Simulation summary

MgPbAg2Cl6 [R3, #146]
functional: r2SCAN+rVV10
average volume per atom: 24 Å3/atom

Zn2Ta2VO8 [C2/c]
functional: HSE06
size of the largest magnetic moment inside any vanadium atomic sphere: 2.21 μB

CuNiSc2 [P4/mmm, #123]
functional: r2SCAN
average atomic basin volume of scandium from Bader analysis: 11.2 Å3
average atomic basin volume of nickel from Bader analysis: 21.6 Å3
average atomic basin volume of copper from Bader analysis: 21.0 Å3

AlMg8 [I4/mmm, #139]
functional: r2SCAN
(ρλ)_max (worst transport axis): 11.9 ×10⁻¹⁶ Ω m²

Nb3SiB [Cmcm, #63]
functional: r2SCAN
CIE L*: 76
CIELAB a* (+ red, − green): 1
b* value: 2
C*ab: 2

Nb14InSn [Cmmm]
functional: r2SCAN
N(EF) with SOC: 1.04 per eV per atom

Pu2C2I [C2/c, #15]
functional: r2SCAN
formation enthalpy: -0.7 eV/atom

Bi5InLa2 [Cmmm, #65]
functional: r2SCAN+rVV10
computed energy gap including spin-orbit interaction: 0.00 eV

La2CoC [Immm]
functional: r2SCAN+rVV10
magnetization M: 0.0 μB/atom

AlSe [R3m]
functional: r2SCAN+rVV10
conduction-band effective mass: 0.48 m_e

GaRhAg2 [P4/mmm, #123]
functional: r2SCAN
unsigned quadrupole coupling constant (QCC) of Ga: 25.1 MHz
highest zero-field quadrupole resonance frequency of the Ga nuclei: 12.6 MHz

CoLi7N4 [P4_2/nmc, #137]
functional: r2SCAN
unsigned quadrupole coupling constant (QCC) of N: 2.77 MHz
highest zero-field quadrupole resonance frequency of the N nuclei: 2.23 MHz

C14H13N5OZn [P-1, #2]
functional: r2SCAN+rVV10
B/G: 2.84
vl: 3.54 km s⁻¹
shear wave velocity: 1.73 km s⁻¹
average acoustic velocity: 1.94 km s⁻¹
Debye temperature: 274 K
lower limit of lattice thermal conductivity: 0.87 W m⁻¹ K⁻¹

Rb4OCl [C2/c, #15]
functional: r2SCAN+rVV10
(ρλ)_max (worst transport axis): 228 ×10⁻¹⁶ Ω m²

Nb2Li6O7 [P-1, #2]
functional: r2SCAN
electron DOS effective mass: 1.1 m_e
300 K effective density of conduction-band states NC: 2.7e+19 per cm³
splitting between the lowest and second-lowest conduction bands: 0.89 eV
hole effective mass mh*: 1.2 m_e
density of states effective mass of holes: 4.5 m_e
effective density of states for holes at T = 300 K: 2.4e+20 per cm³

Zr2IrPt [Amm2]
functional: r2SCAN
unscreened intraband plasma energy: 4.48 eV
smallest eigenvalue of the unscreened plasma frequency tensor: 3.75 eV
energy of the lowest plasmon mode: 13.72 eV
αs (opaque sample): 43 %
luminous transmittance T_lum for a 10 nm thin film: 23 %
width of the hyperbolic region: 0.00 eV